First-principles data

## elementary step SiH2I* + * → SiH2* + I* on tetragonal MoSi2(112) with Si termination
RPBE//rev-vdW-DF2 results
remark: not checked against measurements
reaction energy at infinite separation of the adsorbed species: -0.40 eV

## the reaction NHNH* → 2 NH* on Ir(211)
r2SCAN+rVV10//rev-vdW-DF2 results
remark: not checked against measurements
reaction energy at infinite separation of the adsorbed species: -1.17 eV

## dissociation of adsorbed SiH2SiH2 into 2 adsorbed SiH2 on the Si-terminated TaSi2(10-12) surface
RPBE//rev-vdW-DF2 results
remark: not checked against measurements; an adsorbate has partly split
reaction energy at infinite separation of the adsorbed species: -0.06 eV

## otherwise clean Si(001)-2×1, reaction Br* + H* → HBr(g) (recombinative desorption) at facing atoms of two dimer rows (Si-Br and Si-H), 2.36 nm² cell
HSE06-D3(BJ)//r2SCAN+rVV10 results
remark: not checked against measurements; a state with two lone dangling bonds may have a lower, spin-polarized form
reaction energy to the separated products: 2.72 eV

## surface step CH2C(CH)C(CH2)CH2(ads) → CH2C(CH2)C(CH)CH(ads) + H(ads) on CsCl-structured RuSi(110) with mixed Ru/Si termination
r2SCAN+rVV10//rev-vdW-DF2 results
remark: not checked against measurements; the surface itself rearranges
reaction energy at infinite separation of the adsorbed species: 0.21 eV

## *N2H4 + *Cl → *NH2NH + *HCl on Rh(111)
r2SCAN+rVV10//rev-vdW-DF2 results
remark: not checked against measurements; the slab's lower magnetic state isn't used
reaction energy at infinite separation of the adsorbed species: 1.23 eV

## SiCl2CH3(ads) → SiClCH3(ads) + Cl(ads) on NiSi(111) with mixed Ni/Si termination
rev-vdW-DF2 results
remark: not checked against measurements
reaction energy at infinite separation of the adsorbed species: -0.52 eV

## surface reaction CH2C(O)CHC(CH2)O_ads → CH2C(O)CHCO_ads + CH2_ads over Ni(111)
optB88-vdW//rev-vdW-DF2 results
remark: not checked against measurements
reaction energy at infinite separation of the adsorbed species: 0.49 eV

## Al–Me-amd bond scission in Al(Me-amd)(C2H5)* to Al(C2H5)* + Me-amd* on the Al/Sc-terminated Al3Sc(111) slab, Me-amd: N,N'-dimethylacetamidinate
r2SCAN+rVV10//rev-vdW-DF2 results
remark: this method puts whole depositions too far uphill
reaction energy at infinite separation of the adsorbed species: -0.06 eV

## reaction Mo(PhEt)* + O* → Mo(cyclo[C(CHCH3)CHCHCHCHCH])* + OH* on Mo(321), PhEt: ethylbenzene
r2SCAN+rVV10//rev-vdW-DF2 results
remark: this method puts whole depositions too far uphill
reaction energy at infinite separation of the adsorbed species: 0.22 eV

## bond scission in cyclo[CH(SiH)CHCHCHCH]* giving (Cp)* and SiH* on the Si-terminated (210) facet of TiSi (cell edges b < c < a)
rev-vdW-DF2 results
remark: not checked against measurements
reaction energy at infinite separation of the adsorbed species: -0.37 eV

## dissociation step Ti(CH2)(CH3)(a) → Ti(CH3)(a) + CH2(a) on the Si-terminated C49-TiSi2(021) slab (bulk cell with a < c < b)
optB88-vdW//rev-vdW-DF2 results
remark: this method puts whole depositions too far uphill
reaction energy at infinite separation of the adsorbed species: 0.02 eV

## the reaction Ti(N(CH3)2)2* + H* → Ti(N(CH3)2)* + HN(CH3)2* on Al-terminated Al3Ti(110)
optB88-vdW//rev-vdW-DF2 results
remark: this method puts whole depositions too far uphill; the program warned about an electronic state
reaction energy at infinite separation of the adsorbed species: 0.80 eV

## the reaction CF3C(O)CC(CF3)O* → CF2C(O)CC(CF3)O* + F* on Cu(111)
RPBE//rev-vdW-DF2 results
remark: not checked against measurements
reaction energy at infinite separation of the adsorbed species: 0.94 eV

## the reaction MoNI2* → MoNI* + I* on Mo/N-terminated β-Mo2N(001)
r2SCAN+rVV10//rev-vdW-DF2 results
remark: this method puts whole depositions too far uphill
reaction energy at infinite separation of the adsorbed species: -0.55 eV

## methylated amorphous SiO2 with 2.8 Si-CH3/nm² and 1.4 OH/nm² (model of SiOCH), reaction O-H* + Ru(EtCp)(dmpd) → O-Ru(EtCp)* + Hdmpd (Ru(EtCp)(dmpd) = (2,4-dimethylpentadienyl)(ethylcyclopentadienyl)ruthenium) at a full inhibitor layer of butylphosphonic acid (bound by BuPO3H2 + OH* → PC4H10O3* + H2O; 0.7 per nm²), slab cell with a surface area of 1.45 nm²
ωB97M-V//r2SCAN+rVV10 results
remark: not checked against measurements; one patch of a glass that a learned potential made; the slab may have a lower form
adsorbed-product state energy with respect to the isolated reactants: 0.48 eV
overall reaction energy, separated reactants to separated products: 1.58 eV

## HF* + O* -> OH* + F* step on the Ru(0001) slab
rev-vdW-DF2 results
remark: not checked against measurements
reaction energy at infinite separation of the adsorbed species: -0.06 eV

## bare Pt(111), reaction AcOH → OAc* + H* (by O-H scission; AcOH = acetic acid), 1.07 nm² cell
optB88-vdW//r2SCAN+rVV10 results
remark: not checked against measurements; its electronic state is in doubt
adsorbed-product state energy with respect to the isolated reactants: -0.66 eV

## reaction CH* → C* + H* on Si-terminated MnP-type RhSi(011) (axes b < a < c)
rev-vdW-DF2 results
remark: not checked against measurements
reaction energy at infinite separation of the adsorbed species: 0.65 eV

## elementary step *SiCl2N(C(CH3)(NCH(CH3)2))(CH(CH3)2) → *SiCl2 + *iPr-amd on the Si termination of CoSi2(111), iPr-amd: N,N'-diisopropylacetamidinate
rev-vdW-DF2 results
remark: not checked against measurements
reaction energy at infinite separation of the adsorbed species: 0.08 eV

## AlN in the amorphous state, reaction Al-N + H2 → Al-H + H-N of one molecule with one Al-N bond, at one 2.04 Å bond chosen for a low-lying TS, where the attacked Al has 4 N neighbors and the leaving N has 4 Al, at 87°, 114° and 116° to the bond
r2SCAN on r2SCAN+rVV10 geometries results
remark: the same calculation in r2SCAN+rVV10 missed its lab check on reaction energies; a learned potential made the glass; the search is unsure in glasses with a metal
energy change on reaction, starting from the free gas and the gas-free glass (negative when favoured): 0.29 eV

## bare W(110), reaction [S]* + Hf(OiPr)4 → OiPr* + [S]Hf(OiPr)3* (Hf(OiPr)4 = tetraisopropoxohafnium) at a full inhibitor layer of butanethiol (bound by BuSH → C4H9* + S* + ½ H2; 2.7 per nm²), 1.48 nm² cell
optB88-vdW//r2SCAN+rVV10 results
remark: not checked against measurements
adsorbed-product state energy with respect to the isolated reactants: -0.56 eV
overall reaction energy, separated reactants to separated products: 3.96 eV

## the reaction SiCl3OCH(CH2N(CH3)2)(CH3)* → dmap* + SiCl3* on Si-terminated NiSi2(111), dmap: 1-dimethylamino-2-propoxide
rev-vdW-DF2 results
remark: not checked against measurements
reaction energy at infinite separation of the adsorbed species: -0.71 eV

## hydroxylated monoclinic HfO2(-111), with 2.3 terminal OH and 2.3 bridging OH per nm², reaction O-H* + O-HfI3* → (O)2HfI2* + HI (later ligand exchange; following O-H* + HfI4 → O-HfI3* + HI; the grafted Hf is bonded to two O and one OH of the surface), 1.31 nm² cell
HSE06-D3(BJ)//r2SCAN+rVV10 results
remark: not checked against measurements
reaction energy to the separated products: 2.15 eV
energy change of reaction to the separated products at the most favorable site identified: 2.04 eV
reaction energy with products still adsorbed: 1.19 eV
product desorption energy: 0.96 eV